{"formula": "GaBP2", "sg": "R3m, rhombohedral", "xc": "HLE17", "electron effective mass m* [m_e]": 0.37}
{"formula": "BaCaCdSe3", "sg": "Cmcm, orthorhombic", "xc": "r²SCAN", "electron effective mass m* [m_e]": 0.26}